Formula  Space group  System  Functional  Remark  Result  experiment
initially bare Ir(100), after adsorbing 6.8 F per nm²  -  1.18 nm² cell  r2SCAN+rVV10  -  number of cleaved back bonds in the supercell 0  -
interstitial Mo in amorphous Y₂O₃  -  Fermi level at mid-gap  PBEsol on r2SCAN geometries  not checked against measurements; a learned potential made the glass; this method may prefer other sites  ground-state charge state 4 e  -
alpha-Al2O3  R-3c  Hf on Al's site next to a vacancy of Al, charge -1, spin 1/2, about C1 symmetry, nucleus: O with 3 Al at 1.76 to 1.84 Å, 2.7 Å from the atom with the most spin  PBEsol on HSE06 geometries  -  isotropic part of the ¹⁷O hyperfine tensor -2.18 MHz; uniaxial hyperfine constant b of the oxygen-17 nucleus (A∥ = a + 2b) -4.56 MHz; ¹⁷O quadrupole coupling constant 3.43 MHz; local spin population from Voronoi analysis 0.040 electrons  -
trigonal Te  -  tantalum interstitial (Taᵢ)  HSE  an unsure finite-size correction; a lower state may be missing; spin-orbit coupling matters here, and is left out; less sure for a partly filled d or f shell; this method missed its lab check  transition level ε(2+/0) measured down from the CBM 0.15 eV  -
hafnium zirconium oxide (HfZrO₄)  Pc  complex formed by a substitutional carbon impurity at the oxygen site and a substitutional strontium impurity at the hafnium site (CO–SrHf), polar orthorhombic phase, Hf and Zr in alternate (001) planes, charge -1, spin 1/2, on the O site with 2 Hf and 1 Zr at a mean 2.11 Å, about C1 symmetry, nucleus: Sr with 7 O at 2.36 to 3.06 Å and 1 C at 2.61 Å, part of the defect, 2.61 Å from the atom with the most spin  r2SCAN on HSE06 geometries  -  ⁸⁷Sr QCC (eQV_zz/h) -62.7 MHz; local spin population from Voronoi analysis 0.007 electrons  -
silylated SiO₂ (α-cristobalite, (101) face) with 2.4 –OSi(CH₃)₃ and 2.4 residual OH per nm²  -  C atom (in C4H8O; bonded to 2 H and 2 C; one of 2 alike) of reacted butanal (turned into C5H11O (with CH3 from the slab, on Si)), coverage 0.61 per nm²  r2SCAN ΔSCF on r2SCAN+rVV10 geometries  not checked against measurements; one of several forms of this termination; other products may be lower  core-level C 1s binding-energy shift (relative to C bonded to 2 H and 2 C in gaseous butanal, a mean over 2 such atoms) -1.34 eV; initial-state part of the C 1s shift (relative to C bonded to 2 H and 2 C in gaseous butanal, a mean over 2 such atoms) -0.64 eV; final-state (screening) part of the C 1s shift (relative to C bonded to 2 H and 2 C in gaseous butanal, a mean over 2 such atoms) -0.70 eV  -
a regular O atom (as a self-trapping site) near the interface of amorphous HfO2 on amorphous InGaZn4O7  -  3.6 Å into the amorphous HfO2 from interface 2, at a site bonded to 3 Hf, Fermi level at the VBM of amorphous InGaZn4O7  HSE  one site in one model; not checked against measurements  formation energy from the neutral site as built, charge +1 -1.01 eV; formation energy from the neutral site as built, charge 0 0.00 eV  -
AlN(10-10), with one NH2 on each top Al and one H on each top N  -  Cl atom (bonded to Mo; Cl-Mo 2.31 Å) of intact adsorbed MoO2Cl2, coverage 1.08 per nm²  PBEsol ΔSCF on r2SCAN+rVV10 geometries  its lab check passed, but had no case like this  Cl 2p3/2 core ionization energy (relative to the vacuum level of the surface with no adsorbate, calibrated using one experimental peak) 202.68 eV  -
a-In–Ga–Zn–O with cation ratio In:Ga:Zn = 1:1:4  -  O atom (bonded to 1 In, 1 Ga and 2 Zn; 2.73 Å from the defect) at an O vacancy (charge +2; the missing O was bonded to 1 In, 1 Ga and 2 Zn; nearest metals Zn at 2.1 Å, Zn at 2.3 Å, Ga at 2.3 Å, In at 2.6 Å and Ga at 2.9 Å)  HSE06 on r2SCAN geometries  such values missed their lab check; a learned potential made the glass  ¹⁷O QCC (C_Q) -3.22 MHz  -
glassy phosphosilicate network of composition Si₃₂P₄O₇₄ with 0.125 P atoms per Si  -  reaction P-O + HBr → P-Br + H-O of one molecule with one P-O bond, at one 1.55 Å bond picked as typical, with the attacked P bonded to 4 O, and the leaving O to 1 P and 1 Si at an angle of 152° to the bond  PBE0-D3(BJ) on r2SCAN+rVV10 geometries  the same calculation in r2SCAN+rVV10 missed its lab check on reaction energies; the glass is a bond-switching model  energy of reaction from the separated gas molecule and glass, negative when energetically favored 1.18 eV  -
N incorporated interstitially at a (011) twin boundary (TB) in MnP-type NiSi  -  1.51 solute atoms per nm²  GGA-PBEsol  not checked against measurements  segregation energy at the most favorable site relative to the corresponding bulk NiSi site, negative if segregating -0.42 eV  -
(650) Rh surface  Fm-3m  unreconstructed, vicinal to (110)  r2SCAN+rVV10 on rescaled PBEsol geometries  not checked against measurements; run without spin, though a magnetic state lies lower  work function Φ 4.6 eV  Rh (Fm-3m): work function = 4.65 eV (mean of literature values, surface cleanliness less certain)
GaN (P63mc) with Zr on 6.25% of the Ga sites (2.7×10²¹ cm⁻³)  -  periodic array of neutral dopants, at the undoped r2SCAN lattice, no spin-orbit coupling  HSE06 on r2SCAN geometries  not checked against measurements; dopant states pin the Fermi level, so the carrier count is an estimate  mean energy of the lowest Zr d minority-channel level in the conduction band above the VB edge 5.32 eV; bottom of the lowest minority-spin Zr d level in the conduction band, above the valence band edge 5.00 eV; E_top − E_VBM of the lowest minority-spin Zr d resonance in the conduction band 5.52 eV; occupation of the lowest minority-spin Zr d level in the conduction band 0.0 %; zirconium share of the lowest minority-spin Zr d band in the conduction band 53 %  -
CoSi  P213  randomly placed interstitial C atoms, 3.1 per 100 lattice sites, begun with parallel moments  r2SCAN on PBEsol geometries  the interstitials may not be on their most stable site; this functional tends to overestimate metals' moments  electronic density of states at the Fermi energy, N(E_F) 0.25 states/(eV atom)  -
a-InZnO (In:Zn = 1:3)  -  O atom (bonded to 1 In and 3 Zn; 3.24 Å from the defect) at an O vacancy holding two H (charge 0; as two H on metals; the missing O was bonded to 4 Zn; nearest metals Zn at 1.7 Å, Zn at 2.0 Å, Zn at 2.5 Å, Zn at 3.1 Å and Zn at 3.4 Å)  r²SCAN  not checked against measurements; a learned potential made the glass; includes a lasting rearrangement of the glass; with the core hole its sign may differ  O 1s BE shift (initial state only) vs. mean O BE of the defect-free film 0.46 eV; initial-state oxygen 1s core-electron binding energy minus that of the same atom without the defect -0.02 eV  -
Ni₂Al₃ intermetallic  P-3m1  vacancy-mediated silver diffusion, on Ni's site, paired with a vacancy of Ni, rich limits set by the pure elements or spontaneous vacancies, ignoring other compounds  RPBE on r2SCAN geometries  the same calculation in r2SCAN missed its lab check; the whole cell distorts, so it may depend on the cell's size; an upper bound; diffusion in real samples may be far faster  diffusion activation energy at the equilibrium vacancy concentration under Ni-rich conditions 4.33 eV; diffusion activation energy at the equilibrium vacancy concentration under Al-rich conditions 2.84 eV  -